Sr2IrInO6 [C2/m], (001) plane strained biaxially by +1.5%, remaining dimensions unchanged; GGA-PBEsol; magnetic moment 0.20 μB per atom
Rh3VAs4 [Pm]; r²SCAN; magnetic moment 0.19 μB per atom
CrPt2Al [P4/mmm], using the CrPt2Ga cell parameters; MS2; magnetic moment 0.00 μB per atom
V3Cr3RhGa [R3], using the V3Mo3RhGa cell parameters; MGGAC (remark: doubtful); magnetic moment 0.40 μB per atom
Hf5CrN6 [C2/m]; HSE (remark: not the ground state); magnetic moment 0.23 μB per atom
Fe3Ir2Ni5 [P3m1], using the Fe3Co2Ni5 cell parameters; GGA-PBEsol; magnetic moment 0.81 μB per atom
L12-ordered Fe3Pt; r²SCAN; magnetic moment 2.32 μB per atom; vs lab value: saturation moment per atom 2.2 μB (Cu3Au (L1_2) type, ordered, extrapolated to 0 K, magnetization)
FeIrPdGa [F-43m]; TM (remark: doubtful); magnetic moment 0.87 μB per atom